DFT results

crystal	symmetry	theory	magnetic moment [μB/atom]
Os₂MnSb	Fm3̄m	DFT (r2SCAN)	0.00